We ran PBEsol on HSE06 geometries on the vacancy-S pair (Vac_Si–S_Si) in diamond cubic Si (charge +1, spin 1/2, about Cs symmetry, nucleus: Si with 4 Si at 2.35 to 2.36 Å, 5.92 Å from the atom with the most spin, mean of 2 alike) (remark: the isotropic part lacks core polarization) and found that its A_iso(²⁹Si) is -12.1 MHz and its ²⁹Si anisotropic hyperfine parameter b (with A∥ = a + 2b) is -1.98 MHz.
We ran rev-vdW-DF2 on the reaction TiBr4* + SiCl3* → TiBr3* + SiBrCl3* on Si/Ti-terminated C54-TiSi2(131) (axes a < b < c) (remark: this method puts whole depositions too far uphill) and found that its surface reaction energy ΔE, each adsorbate in its own cell is 1.69 eV.
We ran r2SCAN meta-GGA on an O atom (bonded to 3 Ga; 3.44 Å from the defect) at an O vacancy (charge +2; the missing O was bonded to 1 In and 2 Ga; nearest metals Ga at 1.7 Å, Ga at 2.1 Å, In at 2.8 Å, Zn at 3.0 Å and Ga at 3.4 Å) in amorphous In-Ga-Zn oxide (In:Ga:Zn = 1:4:1) (remark: not checked against measurements; a learned potential made the glass; without the cell's charged background, about 0.2 eV higher per unit of positive charge; with the core hole its sign may differ) and found that its initial-state O 1s core-level binding energy shift relative to the O average in the defect-free film is 0.86 eV and its O 1s binding energy shift in the initial-state approximation, relative to the same atom without the defect is -0.08 eV.
We ran B3LYP-D4/C-PCM on the aqueous cleavage of the Si-O bond of Si(OH)3-OAl(OH)2(H2O) (a cluster model of a silicate of Al) by F⁻ (3 further explicit waters, etchant at 1 mol/L, associative path) (remark: this method missed its lab check; the metal has fewer neighbors than in many solids, so may react far more easily than its film; the metal may hold too few waters; forms with a further bridge, which can be much lower, were left out) and found that its rise in G at 25 °C evaluated between the same two points as the ωB97M-V barrier is 83.5 kJ mol⁻¹.
We ran r2SCAN-D4//ωB97X-D3(BJ) on dissociative electron attachment to gas-phase AuCl(N₂) producing AuCl⁻ and N₂ (remark: not checked against measurements) and found that its 0 K thermochemical threshold energy is -0.79 eV.
When the (100) surface of copper covered by one quarter of a monolayer of oxygen is calculated with DFT (PBEsol) (remark: the added element's arrangement is assumed), the electron work function is 5.13 eV.
When the reaction C₃F₃(g) + e⁻ → CF₂C⁻(g) + CF⁺(g) + e⁻ (parent molecule: trifluoropropargyl radical) is calculated with ωB97M-V//ωB97X-D3(BJ) (remark: not checked against measurements), the 0 K thermochemical threshold energy is 12.04 eV.
When the gas-phase reaction SnCl → Sn + Cl is calculated with a collision-limit estimate on ωB97M-V//PBE0-D3(BJ) (remark: not checked against measurements; spin-orbit coupling is treated only roughly), the upper-limit estimate of log10(k∞ / s⁻¹) at T = 200 °C is -26.2, the upper-limit estimate of log10(k∞ / s⁻¹) at T = 300 °C is -19.2 and the upper-limit estimate of log10(k∞ / s⁻¹) at T = 400 °C is -14.3.